DFT results

K1 Li1 Nb1 O6 Ta1 (R3)
functional: SCAN
ΔE_f: -2.8 eV per atom

CoNiSbI (P3m1)
functional: rev-vdW-DF2
ΔE_f: 0.1 eV per atom

C2 Cr1 Ni1 O6 (R-3)
functional: vdW-DF-cx
remark: doubtful: it includes the strain energy of another functional's geometry
ΔE_f: -1.4 eV per atom

Ag1 Al1 Ni1 (R3m)
functional: SevenNet-l3i5 (machine-learned potential)
ΔE_f: -0.1 eV per atom

Ba2 O6 Sn1 Zr1 (P4/mmm)
functional: DFT (PBE)
ΔE_f: -2.7 eV per atom

Bi3Te2S (P-3m1)
functional: PBE+D3(BJ)
ΔE_f: -0.2 eV per atom

C2 Mo1 Si1 (P-4m2)
functional: DFT (PBE)
ΔE_f: 0.4 eV per atom

Mg2 S1 Se1 (P3m1)
functional: PET-MAD-S 1.6 (machine-learned potential)
ΔE_f: -1.6 eV per atom

Ta6AlSnC4 (P-6m2)
functional: PBEsol+SOC
remark: doubtful: it includes the strain energy of another functional's geometry
ΔE_f: -0.6 eV per atom

Mg3 O7 Zn4 (Cm), Cm order with 48% unlike pairs
functional: LAK
remark: doubtful: it includes the strain energy of another functional's geometry
ΔE_f: -2.3 eV per atom

FeAu2Ni (P4/mmm)
functional: DFT (PBEsol)
remark: not the ground state; doubtful: it includes the strain energy of another functional's geometry
ΔE_f: 0.2 eV per atom

Ge1 Pt1 W1 (Amm2)
functional: DFT (PBE)
ΔE_f: 0.1 eV per atom

W2MoO9 (Cmmm)
functional: DFT (PBEsol)
remark: doubtful: it includes the strain energy of another functional's geometry
ΔE_f: -2.1 eV per atom

Na2 Re1 Se4 (P-62m)
functional: r2SCAN meta-GGA
remark: doubtful: it includes the strain energy of another functional's geometry
ΔE_f: -0.5 eV per atom

S1 Se1 Sn1 (Imm2)
functional: DFT (PBE)
remark: doubtful: it includes the strain energy of another functional's geometry
ΔE_f: 0.0 eV per atom

Cd1 Sb2 Ti1 (R3m)
functional: SevenNet-0 (machine-learned potential)
remark: doubtful: it relaxed to a cell whose proportions differ from the given one's by over 8%
ΔE_f: 0.1 eV per atom

TaMoC2 (P4/mmm)
functional: DFT (PBE)
ΔE_f: -0.3 eV per atom

In1 N4 Sc1 Y2 (I-4m2)
functional: AM05
remark: doubtful: it includes the strain energy of another functional's geometry
ΔE_f: -1.2 eV per atom

Nb2WReS8 (P3m1)
functional: DFT-LDA
remark: doubtful: it includes the strain energy of another functional's geometry
ΔE_f: -1.0 eV per atom

β-V2N
functional: vdW-DF-C09
remark: doubtful: it includes the strain energy of another functional's geometry
ΔE_f: -1.3 eV per atom
observed: formation enthalpy = -264.5 kJ/mol, or -0.9138 eV/atom (298 K)

As1 Bi1 Ca1 Mg2 (P3m1)
functional: DFT (PBEsol)
ΔE_f: -0.7 eV per atom

Al3 Ga1 N4 (Pmm2)
functional: rSCAN
remark: doubtful: it includes the strain energy of another functional's geometry
ΔE_f: -1.3 eV per atom

C2 Si1 Ti1 (R3m)
functional: PET-MAD-S 1.6 (machine-learned potential)
ΔE_f: -0.2 eV per atom

Cd3 S1 Se2 (Immm)
functional: r2SCAN meta-GGA
ΔE_f: -0.7 eV per atom